Simulation summary

DFT (LDA) run on boron and lutetium co-doped zinc blende AlN, 8.33 at.% B and 8.33 at.% Lu on the cation sublattice, fully relaxed, single Al40B4Lu4N48 SQS (remark: not checked against measurements) finished: energy difference from the wurtzite phase, E − E_wurtzite = 43.7 meV per formula unit
HSE06 on r²SCAN+rVV10 geometries run on Ca-doped rocksalt ZnO with 50% of the cation sites substituted, fully relaxed, single Zn24Ca24O48 SQS (remark: the same calculation in r2SCAN+rVV10 missed its lab check) finished: energy difference from the wurtzite phase, E − E_wurtzite = 28.2 meV per formula unit
r²SCAN+rVV10 run on layered hexagonal (held flat) AlN with La on 16.7% of the cation sites, stress-free, one quasi-random Al40La8N48 cell (remark: not checked against measurements) finished: energy difference from the wurtzite phase, E − E_wurtzite = 331.6 meV per formula unit
DFT-PBEsol run on rock salt GaN with Ca on 6.25% of the cation sites and compensating vacancies on 2.08% of the N sites, stress-free, one quasi-random Ga45Ca3N47 cell (remark: the same calculation in r2SCAN+rVV10 missed its lab check) finished: energy difference from the wurtzite phase, E − E_wurtzite = 678.8 meV per formula unit
DFT (LDA) run on layered hexagonal (held flat) AlN with B on 12.5% of the cation sites and Y on 12.5% of the cation sites, stress-free, one quasi-random Al36B6Y6N48 cell (remark: not checked against measurements) finished: energy difference from the wurtzite phase, E − E_wurtzite = 242.1 meV per formula unit
DFT (LDA) run on rs-AlN with 8.33 cation% Zn and 4.17 cation% Ta, fully relaxed, single Al42Zn4Ta2N48 SQS (remark: the same calculation in r2SCAN+rVV10 missed its lab check) finished: energy difference from the wurtzite phase, E − E_wurtzite = 235.9 meV per formula unit
DFT-PBEsol run on rocksalt (RS) GaN supercell with substitutional doping of 4.17 Be per 100 cations and 4.17 O per 100 anions, fully relaxed, single Ga46Be2N46O2 SQS (remark: the same calculation in r2SCAN+rVV10 missed its lab check) finished: energy difference from the wurtzite phase, E − E_wurtzite = 829.4 meV per formula unit
HSE06 on r²SCAN+rVV10 geometries run on hexagonal Al0.75Sc0.25N (layered, basal planes fixed flat) with site occupancies of 8.33% Hf (cation) and 8.33% C (anion), fully relaxed, single Al32Sc12Hf4C4N44 SQS (remark: not checked against measurements) finished: energy difference from the wurtzite phase, E − E_wurtzite = 95.7 meV per formula unit
r²SCAN+rVV10 run on rock salt GaN with Zn on 4.17% of the cation sites and Hf on 4.17% of the cation sites, stress-free, one quasi-random Ga44Zn2Hf2N48 cell (remark: this method missed its lab check) finished: energy difference from the wurtzite phase, E − E_wurtzite = 796.6 meV per formula unit
HSE06 on r²SCAN+rVV10 geometries run on Lu-doped rocksalt Al0.67Sc0.33N with 12.5% of the cation sites substituted, fully relaxed, single Al26Sc16Lu6N48 SQS (remark: the same calculation in r2SCAN+rVV10 missed its lab check) finished: energy difference from the wurtzite phase, E − E_wurtzite = 117.7 meV per formula unit
HSE06 on r²SCAN+rVV10 geometries run on Zn-Hf co-doped h-BN-like GaN (25% Zn, 25% Hf of cation sites), constrained to be planar, fully relaxed, single Ga24Zn12Hf12N48 SQS (remark: not checked against measurements) finished: energy difference from the wurtzite phase, E − E_wurtzite = 193.0 meV per formula unit
DFT-r2SCAN run on Ca-Ti co-doped h-BN-like AlN (4.17% Ca, 4.17% Ti of cation sites), constrained to be planar, fully relaxed, single Al44Ca2Ti2N48 SQS (remark: not checked against measurements) finished: energy difference from the wurtzite phase, E − E_wurtzite = 205.4 meV per formula unit
HSE06 on r²SCAN+rVV10 geometries run on zb-GaN with 6.25% of the cations replaced by Mg and 2.08% of the N sites left vacant for charge compensation, fully relaxed, single Ga45Mg3N47 SQS (remark: not checked against measurements) finished: energy difference from the wurtzite phase, E − E_wurtzite = 19.7 meV per formula unit
HSE06 on r²SCAN+rVV10 geometries run on layered hexagonal (held flat) AlN with Ca on 8.33% of the cation sites and Ti on 8.33% of the cation sites, stress-free, one quasi-random Al40Ca4Ti4N48 cell (remark: not checked against measurements) finished: energy difference from the wurtzite phase, E − E_wurtzite = 179.4 meV per formula unit
HSE06 on r²SCAN+rVV10 geometries run on zb-Al0.83Sc0.17N:La with La on 16.7% of cation sites, fully relaxed, single Al32Sc8La8N48 SQS (remark: not checked against measurements) finished: energy difference from the wurtzite phase, E − E_wurtzite = 76.0 meV per formula unit
DFT-PBEsol run on Mg-Hf co-doped h-BN-like GaN (25% Mg, 25% Hf of cation sites), constrained to be planar, fully relaxed, single Ga24Mg12Hf12N48 SQS (remark: not checked against measurements) finished: energy difference from the wurtzite phase, E − E_wurtzite = 102.2 meV per formula unit